Simulation summary

Within r²SCAN+rVV10, wurtzite Al0.75Sc0.25N with Be on 12.5% of the cation sites and compensating vacancies on 4.17% of the N sites (stress-free, one quasi-random Al30Sc12Be6N46 cell) (remark: this method missed its lab check) is found to have a basal-plane high-frequency permittivity ε∞,11, 3 ∥ c of 4.84 and an εzz^∞ (z ∥ c) of 5.06.

wurtzite AlN with Zn on 8.33% of the cation sites and Hf on 8.33% of the cation sites ((0001) film at +3% biaxial strain, one quasi-random Al40Zn4Hf4N48 cell) was studied in LDA (remark: the same calculation in r2SCAN+rVV10 missed its lab check), where its basal-plane high-frequency permittivity ε∞,11, 3 ∥ c equals 5.01 and its εzz^∞ (z ∥ c) equals 5.31.

w-Al0.67Sc0.33N with Zn at 6.25% of the metal sites and charge-balancing vacancies at 2.08% of the N sites (stress-free, one quasi-random Al29Sc16Zn3N47 cell) was studied in LDA (remark: the same calculation in r2SCAN+rVV10 missed its lab check), where its basal-plane high-frequency permittivity ε∞,11, 3 ∥ c equals 5.57 and its εzz^∞ (z ∥ c) equals 5.92.

Within r²SCAN+rVV10, w-Al0.67Sc0.33N with Mg at 18.8% of the metal sites and charge-balancing vacancies at 6.25% of the N sites (stress-free, one quasi-random Al23Sc16Mg9N45 cell) (remark: this method missed its lab check) is found to have a basal-plane high-frequency permittivity ε∞,11, 3 ∥ c of 5.01 and an εzz^∞ (z ∥ c) of 5.41.

wz-Al0.83Sc0.17N with a cation-site Gd concentration of 8.33% (stress-free, one quasi-random Al36Sc8Gd4N48 cell) was studied in HSE06 (remark: the same calculation in r2SCAN+rVV10 missed its lab check), where its basal-plane high-frequency permittivity ε∞,11, 3 ∥ c equals 4.71 and its εzz^∞ (z ∥ c) equals 4.89.

Within LDA, wurtzite-type AlN with zinc substituted on 16.7% and tantalum on 8.33% of the cation sites (stress-free, one quasi-random Al36Zn8Ta4N48 cell) (remark: the same calculation in r2SCAN+rVV10 missed its lab check) is found to have a basal-plane high-frequency permittivity ε∞,11, 3 ∥ c of 5.20 and an εzz^∞ (z ∥ c) of 5.53.

w-Al0.75Sc0.25N with Be at 18.8% of the metal sites and charge-balancing vacancies at 6.25% of the N sites (stress-free, one quasi-random Al27Sc12Be9N45 cell) was studied in LDA (remark: the same calculation in r2SCAN+rVV10 missed its lab check), where its basal-plane high-frequency permittivity ε∞,11, 3 ∥ c equals 5.18 and its εzz^∞ (z ∥ c) equals 5.50.

Within LDA, wurtzite GaN with Sc on 41.7% of the cation sites ((0001) film at +2% biaxial strain, one quasi-random Ga28Sc20N48 cell) (remark: the same calculation in r2SCAN+rVV10 missed its lab check) is found to have a basal-plane high-frequency permittivity ε∞,11, 3 ∥ c of 6.37 and an εzz^∞ (z ∥ c) of 6.62.

Within r2SCAN, wurtzite AlN with Zn on 8.33% of the cation sites and Ti on 8.33% of the cation sites ((0001) film at -1% biaxial strain, one quasi-random Al40Zn4Ti4N48 cell) (remark: the same calculation in r2SCAN+rVV10 missed its lab check) is found to have a basal-plane high-frequency permittivity ε∞,11, 3 ∥ c of 4.66 and an εzz^∞ (z ∥ c) of 5.07.

wurtzite-type AlN with zinc substituted on 16.7% and silicon on 16.7% of the cation sites ((0001) film at -3% biaxial strain, one quasi-random Al32Zn8Si8N48 cell) was studied in PBEsol (remark: the same calculation in r2SCAN+rVV10 missed its lab check), where its basal-plane high-frequency permittivity ε∞,11, 3 ∥ c equals 4.80 and its εzz^∞ (z ∥ c) equals 5.14.

phosphorus-substituted Al0.67Sc0.33N in the wurtzite structure at an anion-site concentration of 8.33% (stress-free, one quasi-random Al32Sc16P4N44 cell) was studied in r²SCAN+rVV10 (remark: this method missed its lab check), where its basal-plane high-frequency permittivity ε∞,11, 3 ∥ c equals 5.44 and its εzz^∞ (z ∥ c) equals 5.89.

Within PBEsol, wurtzite ZnO with Na on 8.33% of the cation sites and Y on 8.33% of the cation sites (stress-free, one quasi-random Zn40Na4Y4O48 cell) (remark: the same calculation in r2SCAN+rVV10 missed its lab check) is found to have a basal-plane high-frequency permittivity ε∞,11, 3 ∥ c of 4.75 and an εzz^∞ (z ∥ c) of 4.79.

Within PBEsol, phosphorus-substituted AlN in the wurtzite structure at an anion-site concentration of 4.17% (stress-free, Al48P2N46 cell) (remark: the same calculation in r2SCAN+rVV10 missed its lab check) is found to have a basal-plane high-frequency permittivity ε∞,11, 3 ∥ c of 4.78 and an εzz^∞ (z ∥ c) of 5.09.

Within r2SCAN, wurtzite GaN with Mg on 25% of the cation sites and Si on 25% of the cation sites (stress-free, one quasi-random Ga24Mg12Si12N48 cell) (remark: the same calculation in r2SCAN+rVV10 missed its lab check) is found to have a basal-plane high-frequency permittivity ε∞,11, 3 ∥ c of 4.82 and an εzz^∞ (z ∥ c) of 4.97.

wurtzite AlN with Zn on 16.7% of the cation sites and Hf on 16.7% of the cation sites ((0001) film at -1% biaxial strain, one quasi-random Al32Zn8Hf8N48 cell) was studied in r2SCAN (remark: the same calculation in r2SCAN+rVV10 missed its lab check), where its basal-plane high-frequency permittivity ε∞,11, 3 ∥ c equals 5.03 and its εzz^∞ (z ∥ c) equals 5.25.

Within LDA, wz-AlN with a cation-site Lu concentration of 50% (stress-free, one quasi-random Al24Lu24N48 cell) (remark: the same calculation in r2SCAN+rVV10 missed its lab check) is found to have a basal-plane high-frequency permittivity ε∞,11, 3 ∥ c of 5.81 and an εzz^∞ (z ∥ c) of 6.14.